First-principles data

DFT-r2SCAN gives AsGeTi in P4/nmm an interband part of Im ε(ω) at a photon energy of 0.5 eV of 20, an interband part of Im ε(ω) at a photon energy of 0.75 eV of 20, an interband part of Im ε(ω) at a photon energy of 1 eV of 17, an interband part of Im ε(ω) at a photon energy of 1.25 eV of 15, an interband part of Im ε(ω) at a photon energy of 1.5 eV of 13 and an interband part of Im ε(ω) at a photon energy of 2 eV of 19.

DFT-r2SCAN predicts that Mn2NRh in R3m has an interband part of Im ε(ω) at a photon energy of 3 eV of 14 and an interband part of Im ε(ω) at a photon energy of 5 eV of 7.0.

DFT-r2SCAN gives In3Pd2Y in Immm an interband part of Im ε(ω) at a photon energy of 0.5 eV of 64, an interband part of Im ε(ω) at a photon energy of 0.75 eV of 37, an interband part of Im ε(ω) at a photon energy of 1 eV of 27, an interband part of Im ε(ω) at a photon energy of 1.25 eV of 27, an interband part of Im ε(ω) at a photon energy of 1.5 eV of 30 and an interband part of Im ε(ω) at a photon energy of 2 eV of 20.

DFT-r2SCAN gives CaGePt in Pnma an interband part of Im ε(ω) at a photon energy of 3 eV of 9.7 and an interband part of Im ε(ω) at a photon energy of 5 eV of 7.1.

DFT-r2SCAN gives Na2HgIn3 in Pmm2 an interband part of Im ε(ω) at a photon energy of 0.5 eV of 28, an interband part of Im ε(ω) at a photon energy of 0.75 eV of 19, an interband part of Im ε(ω) at a photon energy of 1 eV of 20, an interband part of Im ε(ω) at a photon energy of 1.25 eV of 20, an interband part of Im ε(ω) at a photon energy of 1.5 eV of 26 and an interband part of Im ε(ω) at a photon energy of 2 eV of 27.

DFT-r2SCAN gives Ca6N2Sn3Sr in Cmmm an interband part of Im ε(ω) at a photon energy of 3 eV of 11 and an interband part of Im ε(ω) at a photon energy of 5 eV of 5.5.

DFT-r2SCAN predicts that CoIr in Pmmn has an interband part of Im ε(ω) at a photon energy of 0.5 eV of 59, an interband part of Im ε(ω) at a photon energy of 0.75 eV of 63, an interband part of Im ε(ω) at a photon energy of 1 eV of 49, an interband part of Im ε(ω) at a photon energy of 1.25 eV of 46, an interband part of Im ε(ω) at a photon energy of 1.5 eV of 48 and an interband part of Im ε(ω) at a photon energy of 2 eV of 40.

DFT-r2SCAN predicts that ScSnZn in P6_3/mmc has an interband part of Im ε(ω) at a photon energy of 3 eV of 17 and an interband part of Im ε(ω) at a photon energy of 5 eV of 9.1.

DFT-r2SCAN gives CuAgAuZn in I-4m2 an interband part of Im ε(ω) at a photon energy of 0.5 eV of 45, an interband part of Im ε(ω) at a photon energy of 0.75 eV of 21, an interband part of Im ε(ω) at a photon energy of 1 eV of 7.3, an interband part of Im ε(ω) at a photon energy of 1.25 eV of 3.5, an interband part of Im ε(ω) at a photon energy of 1.5 eV of 2.0 and an interband part of Im ε(ω) at a photon energy of 2 eV of 0.92.

DFT-r2SCAN predicts that Ga4La2RhSn2 in I4/mmm has an interband part of Im ε(ω) at a photon energy of 3 eV of 17 and an interband part of Im ε(ω) at a photon energy of 5 eV of 9.6.

r2SCAN+rVV10 gives Cs2AuZnO in P21/m an interband part of Im ε(ω) at a photon energy of 0.5 eV of 0.29, an interband part of Im ε(ω) at a photon energy of 0.75 eV of 0.34, an interband part of Im ε(ω) at a photon energy of 1 eV of 0.34, an interband part of Im ε(ω) at a photon energy of 1.25 eV of 1.0, an interband part of Im ε(ω) at a photon energy of 1.5 eV of 1.4 and an interband part of Im ε(ω) at a photon energy of 2 eV of 1.3.

DFT-r2SCAN predicts that AgMgPtSc in F-43m has an interband part of Im ε(ω) at a photon energy of 0.5 eV of 60, an interband part of Im ε(ω) at a photon energy of 0.75 eV of 57, an interband part of Im ε(ω) at a photon energy of 1 eV of 24, an interband part of Im ε(ω) at a photon energy of 1.25 eV of 11, an interband part of Im ε(ω) at a photon energy of 1.5 eV of 7.2 and an interband part of Im ε(ω) at a photon energy of 2 eV of 7.9.

DFT-r2SCAN gives Ag3Mg3Pd2 in P-62m an interband part of Im ε(ω) at a photon energy of 0.5 eV of 103, an interband part of Im ε(ω) at a photon energy of 0.75 eV of 35, an interband part of Im ε(ω) at a photon energy of 1 eV of 22, an interband part of Im ε(ω) at a photon energy of 1.25 eV of 15, an interband part of Im ε(ω) at a photon energy of 1.5 eV of 7.5 and an interband part of Im ε(ω) at a photon energy of 2 eV of 4.4.

DFT-r2SCAN predicts that BeRh in Pm-3m has an interband part of Im ε(ω) at a photon energy of 0.5 eV of 19, an interband part of Im ε(ω) at a photon energy of 0.75 eV of 21, an interband part of Im ε(ω) at a photon energy of 1 eV of 12, an interband part of Im ε(ω) at a photon energy of 1.25 eV of 7.4, an interband part of Im ε(ω) at a photon energy of 1.5 eV of 5.3 and an interband part of Im ε(ω) at a photon energy of 2 eV of 5.4.

DFT-r2SCAN predicts that Heusler Ni2SnZr has an interband part of Im ε(ω) at a photon energy of 3 eV of 15 and an interband part of Im ε(ω) at a photon energy of 5 eV of 11.

DFT-r2SCAN predicts that AgNi3Y4 in Pmm2 has an interband part of Im ε(ω) at a photon energy of 0.5 eV of 48, an interband part of Im ε(ω) at a photon energy of 0.75 eV of 45, an interband part of Im ε(ω) at a photon energy of 1 eV of 34, an interband part of Im ε(ω) at a photon energy of 1.25 eV of 29, an interband part of Im ε(ω) at a photon energy of 1.5 eV of 23 and an interband part of Im ε(ω) at a photon energy of 2 eV of 18.